Calculated properties

gaseous SnFBr3⁻, doublet, anion of: tribromofluorotin by ωB97X-D3(BJ) -> Sn Hirshfeld charge 0.34 e, F Hirshfeld charge -0.34 e, net charge on each Br atom from Hirshfeld population analysis -0.33 e, Hirshfeld spin on Sn 0.35, Hirshfeld spin on F 0.02, Hirshfeld ρ_s per Br atom 0.21
gaseous Sn(nBu)Cl2⁺, singlet, cation of: butyldichlorotin by ωB97X-D3(BJ) -> Sn Hirshfeld charge 0.73 e, Hirshfeld charge on the butyl ligand 0.40 e, net charge on each Cl atom from Hirshfeld population analysis -0.06 e
gaseous SnCl3(OSiH3)⁻, doublet, anion of: trichloro(siloxo)tin by ωB97X-D3(BJ) -> Sn Hirshfeld charge 0.42 e, minimum Hirshfeld charge on a single Cl atom -0.35 e, Hirshfeld charge of the most positive chlorine atom -0.30 e, Hirshfeld charge on the siloxo ligand -0.43 e, Hirshfeld spin on Sn 0.45, lowest Hirshfeld spin population among the chlorine atoms 0.09
gaseous Sn(iPr)(NMe2)3⁻, doublet, anion of: tris(dimethylamido)(isopropyl)tin by ωB97X-D3(BJ) -> Sn Hirshfeld charge 0.41 e, Hirshfeld charge on the isopropyl group -0.26 e, lowest Hirshfeld charge on a single dimethylamido ligand -0.39 e, max. Hirshfeld charge per NMe₂ ligand -0.37 e, Hirshfeld spin on Sn 0.43, Hirshfeld spin population on the isopropyl ligand 0.06
gaseous SnF2⁻, doublet, anion of: tin difluoride by ωB97X-D3(BJ) -> Sn Hirshfeld charge -0.17 e, net charge on each F atom from Hirshfeld population analysis -0.42 e, Hirshfeld spin on Sn 0.92, Hirshfeld ρ_s per F atom 0.04
gaseous Sn(OH)(dmap)⁺, doublet, cation of: (1-dimethylamino-2-propoxo)(hydroxo)tin by ωB97X-D3(BJ) -> Sn Hirshfeld charge 0.74 e, Hirshfeld partial charge of the OH fragment -0.13 e, Hirshfeld charge on the 1-dimethylamino-2-propoxo ligand 0.39 e, Hirshfeld spin on Sn 0.57, Hirshfeld spin population of the OH ligand 0.19, Hirshfeld spin population on the 1-dimethylamino-2-propoxo ligand 0.25
gaseous SnH2(NH3), name: amminedihydridotin by ωB97X-D3(BJ) -> Sn Hirshfeld charge 0.04 e, Hirshfeld charge on each terminal H atom bonded to the central Sn -0.16 e, Hirshfeld ligand charge q(NH₃) 0.27 e
gaseous SnCl2(OtBu)⁺, singlet, cation of: (tert-butoxo)dichlorotin by ωB97X-D3(BJ) (remark: the ion is at best metastable) -> Sn Hirshfeld charge 0.88 e, net charge on each Cl atom from Hirshfeld population analysis 0.00 e, OtBu Hirshfeld charge 0.11 e
gaseous SnFI3⁺, doublet, cation of: fluorotriiodotin by ωB97X-D3(BJ) -> Sn Hirshfeld charge 0.55 e, F Hirshfeld charge -0.23 e, minimum Hirshfeld charge on a single I atom 0.17 e, Hirshfeld charge of the most positive iodine atom 0.26 e, Hirshfeld spin on Sn 0.01, Hirshfeld spin on F 0.00
gaseous SnMe3(OiPr), name: isopropoxotrimethyltin by ωB97X-D3(BJ) -> Sn Hirshfeld charge 0.58 e, q_Hirshfeld per Me ligand -0.11 e, OiPr Hirshfeld charge -0.26 e
gaseous SnMe2(NH2)⁻, singlet, anion of: amidodimethyltin by ωB97X-D3(BJ) -> Sn Hirshfeld charge -0.02 e, lowest Hirshfeld charge on a single methyl ligand -0.33 e, Hirshfeld charge per methyl ligand (most positive value) -0.31 e, Hirshfeld partial charge on the amido ligand -0.35 e
gaseous SnOI⁻, singlet, anion of: iodooxotin by ωB97X-D3(BJ) -> Sn Hirshfeld charge 0.10 e, O Hirshfeld charge -0.62 e, I Hirshfeld charge -0.48 e